Simulation summary

face-centered cubic cobalt metal by DFT-LDA → Debye characteristic temperature from elastic data 546.7 K; vs experiment: Debye temperature = 410 K (cubic)